Simulation summary

Formula  Space group  Method  Unit-cell edge length a [angstrom]  Unit-cell parameter b [angstrom]  c [angstrom]
FeY2Ge4O12  #2  PBE+U  5.023  7.208  8.138